{"compound": "BaGa3Sn", "space_group": "I4mm", "method": "r²SCAN+rVV10", "ΔH_f [eV/atom]": -0.49}
{"compound": "magnesium acetylide", "space_group": "Pmn21", "system": "non-spin-polarized", "method": "r²SCAN+rVV10", "ΔH_f [eV/atom]": 0.31, "expt.": "MgC2 (tetragonal, P42/mnm): formation enthalpy 0.3035 eV/atom (298.15 K)"}
{"compound": "YPd2Si2", "space_group": "I4/mmm", "method": "r²SCAN", "ΔH_f [eV/atom]": -0.98}
{"compound": "CuBe8Sn4Si3P16", "space_group": "I-4", "method": "r²SCAN", "ΔH_f [eV/atom]": -0.27}